According to r²SCAN+rVV10, a (10-14)-oriented surface of NaRb2 (P63/mmc) has a vacuum work function of 2.1 eV.